Calculated properties

Calculations on the reaction Si-CH3 + H2 → Si-H + CH4 of one molecule with one Si-CH3 bond in amorphous SiCN:H dielectric whose H atomic fraction is 39% (represented by Si36N22C28H54) (at one 1.87 Å bond picked as typical, with the attacked Si bonded to 2 N and 2 C, and the leaving C to 3 H and 1 Si at angles of 107°, 111° and 115° to the bond, with the molecule beside it, before it reacts) with r2SCAN+rVV10 (remark: the glass is a bond-switching model) yield a Bader charge on the attacked Si atom of 2.91 e, a Bader charge of the leaving carbon of -0.73 e, a Bader charge q of the attacking H from the incoming molecule of -0.02 e and a Bader charge on the transferred H atom of 0.01 e.
With r2SCAN+rVV10, we obtain for the reaction Si-N + NH3 → Si-NH2 + H-N of one molecule with one Si-N bond in non-crystalline SiOCN with 11 atom % H (represented by Si40O40N18C10H14) (at one 1.8 Å bond picked for a low transition state, with the attacked Si bonded to 1 O, 2 N and 1 C, and the leaving N to 3 Si at angles of 111° and 131° to the bond, with the molecule beside it, before it reacts) (remark: the glass is a bond-switching model; other bonds change too) a Bader charge on the attacked Si atom of 3.03 e, a Bader charge of the leaving nitrogen of -2.29 e, a Bader effective charge of the N atom originating from the molecule of -1.37 e and a Bader charge on the transferred H atom of 0.46 e.
Calculations on the reaction Si-O + HBr → Si-Br + H-O of one molecule with one Si-O bond in glassy phosphosilicate network of composition Si32P4O74 with 0.125 P atoms per Si (at one 1.62 Å bond picked as typical, with the attacked Si bonded to 4 O, and the leaving O to 2 Si at an angle of 148° to the bond, at the transition state) with r2SCAN+rVV10 (remark: the glass is a bond-switching model) yield a Bader charge on the attacked Si atom of 3.19 e, a Bader charge of the leaving oxygen of -1.54 e, a Bader effective charge of the Br atom originating from the molecule of -0.63 e and a Bader charge on the transferred H atom of 0.62 e.
Calculations on the reaction Si-F + HBr → Si-Br + HF of one molecule with one Si-F bond in FSG (SiOF) with 7 at.% F (modeled as Si36F8O68) (at one 1.58 Å bond picked as typical, with the attacked Si bonded to F at 1.58, O at 1.60, O at 1.60 and O at 1.63 Å, and the leaving F to 1 Si, in the product) with r2SCAN+rVV10 (remark: the glass is a bond-switching model) yield a Bader charge on the attacked Si atom of 3.15 e and a Bader effective charge of the Br atom originating from the molecule of -0.68 e.
Calculations on the reaction Si-N + H2 → Si-H + H-N of one molecule with one Si-N bond in Si-rich hydrogenated amorphous silicon nitride (a-SiN:H, 13 at.% H, Si52N56H16 supercell) (at one 1.79 Å bond picked as typical, with the attacked Si bonded to 1 H, 2 N and 1 Si, and the leaving N to 3 Si at angles of 108° and 115° to the bond, in the product) with r2SCAN+rVV10 (remark: the glass is a bond-switching model) yield a Bader charge on the attacked Si atom of 2.04 e, a Bader charge of the leaving nitrogen of -2.01 e, a Bader charge q of the attacking H from the incoming molecule of -0.65 e and a Bader charge on the transferred H atom of 0.46 e.
With r2SCAN+rVV10, we obtain for the reaction Si-N + H2 → Si-H + H-N of one molecule with one Si-N bond in Si2N2O (amorphous) (at one 1.75 Å bond picked as typical, with the attacked Si bonded to 1 O and 3 N, and the leaving N to 3 Si at angles of 119° and 132° to the bond, at the transition state) (remark: a learned potential made the glass; other bonds change too; the highest of 2 saddles) a Bader charge on the attacked Si atom of 3.10 e, a Bader charge of the leaving nitrogen of -2.13 e, a Bader charge q of the attacking H from the incoming molecule of -0.59 e and a Bader charge on the transferred H atom of 0.36 e.
With r2SCAN+rVV10, we obtain for the reaction Si-H + H2 → Si-H + H2 of one molecule with one Si-H bond in hydrogenated amorphous silicon carbide (SiC:H) with 42% H (modelled as Si40C44H60) (at one 1.5 Å bond picked as typical, with the attacked Si bonded to 1 H and 3 C, and the leaving H to 1 Si, in the product) (remark: the glass is a bond-switching model) a Bader charge on the attacked Si atom of 2.65 e and a Bader charge q of the attacking H from the incoming molecule of -0.67 e.
With r2SCAN+rVV10, we obtain for the reaction Si-N + H2O → Si-OH + H-N of one molecule with one Si-N bond in Hf2Si2O5N2 (amorphous) (at one 1.78 Å bond picked for a low transition state and for a low product, with the attacked Si bonded to 3 O and 1 N, and the leaving N to 3 Si at angles of 116° and 120° to the bond, with the molecule beside it, before it reacts) (remark: a learned potential made the glass) a Bader charge on the attacked Si atom of 3.23 e, a Bader charge of the leaving nitrogen of -2.28 e, a Bader effective charge of the O atom originating from the molecule of -1.41 e and a Bader charge on the transferred H atom of 0.66 e.
With r2SCAN+rVV10, we obtain for the reaction Si-O + H2 → Si-H + H-O of one molecule with one Si-O bond in Si32C16O48H32 model of organosilicate glass (SiCOH) in which one bridge in four is CH2 (at one 1.62 Å bond picked for a low product, with the attacked Si bonded to 4 O, and the leaving O to 2 Si at an angle of 162° to the bond, with the molecule beside it, before it reacts) (remark: the glass is a bond-switching model) a Bader charge on the attacked Si atom of 3.28 e, a Bader charge of the leaving oxygen of -1.64 e, a Bader charge q of the attacking H from the incoming molecule of 0.02 e and a Bader charge on the transferred H atom of -0.02 e.
Calculations on the reaction Si-N + HF → Si-F + H-N of one molecule with one Si-N bond in Si3N4 (amorphous) (at one 1.66 Å bond picked for a low transition state, with the attacked Si bonded to 4 N, and the leaving N to 3 Si at angles of 113° and 121° to the bond, before the molecule comes) with r2SCAN+rVV10 (remark: a learned potential made the glass) yield a Bader charge on the attacked Si atom of 3.05 e and a Bader charge of the leaving nitrogen of -2.33 e.
Calculations on the reaction Si-N + H2O → Si-OH + H-N of one molecule with one Si-N bond in Si4O5N2 (amorphous) (at one 1.73 Å bond picked as typical, with the attacked Si bonded to 2 O and 2 N, and the leaving N to 3 Si at angles of 131° and 131° to the bond, with the molecule beside it, before it reacts) with r2SCAN+rVV10 (remark: a learned potential made the glass) yield a Bader charge on the attacked Si atom of 3.19 e, a Bader charge of the leaving nitrogen of -2.29 e, a Bader effective charge of the O atom originating from the molecule of -1.26 e and a Bader charge on the transferred H atom of 0.64 e.
With r2SCAN+rVV10, we obtain for the reaction Si-H + H2 → Si-H + H2 of one molecule with one Si-H bond in hydrogenated silicon nitride glass (SiN:H, H atomic fraction 20%) represented by Si44N62H26 (at one 1.45 Å bond picked as typical, with the attacked Si bonded to 1 H and 3 N, and the leaving H to 1 Si, before the molecule comes) (remark: the glass is a bond-switching model) a Bader charge on the attacked Si atom of 2.98 e and a Bader charge of the leaving hydrogen of -0.67 e.